Simulation summary

[r2SCAN+rVV10] Nowotny–Juza LiMgAs (211) surface: surface energy = 1.0 J/m²
[r2SCAN] Nb3Ru2CuSn3 (121) surface [Imm2, No. 44] (remark: may be polar): surface energy = 1.9 J/m²
[r2SCAN] Rh2NiGe [Fm-3m, No. 225]: V/N = 13 Å³/atom
[PBEsol] Ge: the Ge(001) surface with 1 Cl, 1 Ge, 1 S and 2 H added, structure 1aef83: energy difference ΔE with respect to the starting configuration = -2.15 eV